Calculated properties

Task: estimate the DFT-HSE06 result for a neutral Au vacancy (next to 5 In and 1 Sb) in Au4In3Sb in I4/mmm (32-atom cell) (remark: doubtful).
Answer: density of states within about 0.4 eV of the Fermi energy 0.301 states/eV per atom

Q: What does MS1 give for CuSr2Ba (11-20) in R-3m (film 6.5 angstroms in thickness) (remark: doubtful: it includes the strain energy of another functional's geometry)?
A: The surface energy is 0.44 J/m^2.

Task: estimate the DFT-r2SCAN result for TcCs2Br6 (111) in Fm-3m (film 12.1 angstroms in thickness).
Answer: computed E_gap 0.00 eV

Task: estimate the DFT-HSE06 result for the (001) surface of TaCo2B4 in Immm (6.2 Å film).
Answer: density of states within about 0.2 eV of the Fermi energy 0.465 states/eV per atom